r2SCAN predicts that Fe2GaAl (P4/mmm) has a rigidity modulus of 81.5 GPa, a Young's modulus of 205 GPa, a Poisson's ratio of 0.26, a theoretical density of 6.75 g/cc, an incompressibility K of 142 GPa and a universal elastic anisotropy (A_U) of 1.4.
r2SCAN gives YAsO3 (R3m, rhombohedral) a rigidity modulus of 21.8 GPa, a Young's modulus of 59.5 GPa, a Poisson's ratio of 0.37, a theoretical density of 4.05 g/cc, an incompressibility K of 61.8 GPa and a universal elastic anisotropy (A_U) of 1.5.
r2SCAN predicts that Os4Er3Ge13 (Pm-3n, cubic) has a rigidity modulus of 72.1 GPa, a Young's modulus of 182 GPa, a Poisson's ratio of 0.27, a theoretical density of 10.1 g/cc, an incompressibility K of 130 GPa and a universal elastic anisotropy (A_U) of 0.07.
r2SCAN predicts that Co5Al4Si (P4/mmm) has a rigidity modulus of 119 GPa, a Young's modulus of 298 GPa, a Poisson's ratio of 0.25, a theoretical density of 6.42 g/cc, an incompressibility K of 201 GPa and a universal elastic anisotropy (A_U) of 0.54.
r²SCAN+U gives CrMnO3 (P-1, triclinic) a rigidity modulus of 94.6 GPa, a Young's modulus of 245 GPa, a Poisson's ratio of 0.30, a theoretical density of 5.14 g/cc, an incompressibility K of 198 GPa and a universal elastic anisotropy (A_U) of 0.26.
r2SCAN gives Sc4Rh2PdZn (R-3m) a rigidity modulus of 44.9 GPa, a Young's modulus of 120 GPa, a Poisson's ratio of 0.34, a theoretical density of 6.68 g/cc, an incompressibility K of 123 GPa and a universal elastic anisotropy (A_U) of 0.05.
r2SCAN gives InIr4B4 (P4_2/n, tetragonal) a rigidity modulus of 64.3 GPa, a Young's modulus of 177 GPa, a Poisson's ratio of 0.37, a theoretical density of 13.2 g/cc, an incompressibility K of 228 GPa and a universal elastic anisotropy (A_U) of 0.86.
r2SCAN gives TaSrF7 (P2_1/m, monoclinic) a rigidity modulus of 31.2 GPa, a Young's modulus of 79.7 GPa, a Poisson's ratio of 0.27, a theoretical density of 5.66 g/cc, an incompressibility K of 58.5 GPa and a universal elastic anisotropy (A_U) of 0.31.